At the r²SCAN level, orthorhombic MgB12C2 shows an axial strain ε_a (%) at a volume strain of 1% of 0.34, a relative change in lattice constant b (%) for a volume expansion of 1% of 0.36 and a % change in c per 1% change in cell volume of 0.30.
According to r²SCAN, Fe2 Sc1 Si2 (space group Pbcm, no. 57) has an axial strain ε_a (%) at a volume strain of 1% of 0.34, a relative change in lattice constant b (%) for a volume expansion of 1% of 0.28 and a % change in c per 1% change in cell volume of 0.38.
According to r²SCAN, RhHg2 (space group P4/mmm) has an axial strain ε_a (%) at a volume strain of 1% of 0.38 and a % change in c per 1% change in cell volume of 0.24.
At the r²SCAN level, Cu1 Ge1 Sc1 (space group P-62m, no. 189) shows an axial strain ε_a (%) at a volume strain of 1% of 0.37 and a % change in c per 1% change in cell volume of 0.27.